Computed values

DFT-PBEsol run on Nb2C(100) slab in Pnma, 16.3 Å film finished: surface energy γ = 3.43 J/m2
DFT-PBE run on NiSi2 in Fm-3m finished: electronic DOS in a window of about ±0.4 eV centered on the Fermi energy = 0.297 states/eV per atom
HSE06@PBE run on Na3As-type Na3Sb(0001) slab, 19.1 Å film finished: calculated VBM–CBM gap = 1.05 eV [expt.: bulk Na3Sb (α, P63/mmc): band gap 1.1 eV]
DFT-PBEsol run on zincblende HgS(110) slab, 10.4 Å film finished: surface energy γ = 0.25 J/m2
DFT-PBE run on AlBAs2(110) slab in C2/m, 3.5 Å film finished: surface energy γ = 0.68 J/m2
AM05 run on HfNF(110) slab in F-43m, 5.4 Å film finished: ionization potential (IP) = 4.77 eV
DFT-PBE run on Pd2SeTe(11-20) slab in P-6m2, 4.1 Å film finished: mean nearest-neighbour distance = 2.545 angstrom, film thickness measured between the outermost atomic centers = 2.819 angstrom, shortest nearest-neighbor distance = 2.499 angstrom
DFT-PBEsol run on Ta4InTe4Se4 in F-43m finished: average volume per atom = 25.6 A^3/atom